Calculated properties

Calculations on FeAl₃N₄ (P3m1, trigonal) with r2SCAN yield a magnetic moment of 0.00 μB/atom. With r2SCAN, we obtain for FeCoAl₂ (Imma, orthorhombic) a magnetic moment of 0.00 μB/atom. With r2SCAN, we obtain for CaMnBeAs2 (P3m1) a magnetic moment of 0.00 μB/atom. With r2SCAN, we obtain for ZrSnGe (P4/mmm, tetragonal) a magnetic moment of 0.00 μB/atom. With r2SCANh, we obtain for MgBeS₂ (I4̄2d, tetragonal) a magnetic moment of 0.00 μB/atom. Calculations on GeAs₂S₅ (P1̄, triclinic) with r2SCAN+rVV10 yield a magnetic moment of 0.00 μB/atom. Calculations on BaGe₂As₂ (P4₂mc, tetragonal) with r2SCAN yield a magnetic moment of 0.00 μB/atom. Calculations on Cr₂Nb₁₁O₈ (I4/mmm, tetragonal) with PBEsol yield a magnetic moment of 0.00 μB/atom. Calculations on CdGa₂Te₄ (P4̄2₁m, tetragonal) with r2SCAN yield a magnetic moment of 0.00 μB/atom. Calculations on Sr₃Sc₃Sb₄ (P2₁/m, monoclinic) with r2SCAN (remark: the magnetic order is undecided) yield a magnetic moment of 0.00 μB/atom. Calculations on PbFe₂O₄ (P1, triclinic) with HSEsol yield a magnetic moment of 0.00 μB/atom. Calculations on LaCo₂AlO₅ (P1, triclinic) with r2SCAN+U yield a magnetic moment of 0.00 μB/atom. With r2SCAN+rVV10, we obtain for Ti₃Cu₃Sb₄ (Cmcm, orthorhombic) a magnetic moment of 0.00 μB/atom. Calculations on Pd₂Au₃ (P3̄m1, trigonal) with r2SCAN yield a magnetic moment of 0.00 μB/atom. With r2SCAN, we obtain for BaCu2S2 (Pnma) a magnetic moment of 0.00 μB/atom. Calculations on Mg3Fe2PdO4(BO3)2 (Pbam) with r2SCAN+U yield a magnetic moment of 0.00 μB/atom. Calculations on Al₂RhSe₅ (Cmcm, orthorhombic) with r2SCAN+rVV10 yield a magnetic moment of 0.00 μB/atom. Calculations on TiSeF₈ (P4₁, tetragonal) with r2SCAN+rVV10 yield a magnetic moment of 0.00 μB/atom. Calculations on Cu4MgO5 (I4/m) with r2SCAN yield a magnetic moment of 0.00 μB/atom. Calculations on CrCoIrPdPtZn₃ (P4/nmm, tetragonal) with r2SCAN (remark: the magnetic order is undecided) yield a magnetic moment of 0.34 μB/atom. Calculations on Ca₃Y₂Bi₃ (P6₃/mcm, hexagonal) with r2SCAN+rVV10 yield a magnetic moment of 0.00 μB/atom. Calculations on RbNdTa₂O₆ (P4/mmm, tetragonal) with r2SCAN (remark: 4f moments left out) yield a magnetic moment of 0.00 μB/atom. Calculations on BaHgSnTe₄ (I222, orthorhombic) with r2SCAN+rVV10 yield a magnetic moment of 0.00 μB/atom. Calculations on Mn3Co8Si5 (Pm-3m) with r2SCAN yield a magnetic moment of 1.06 μB/atom.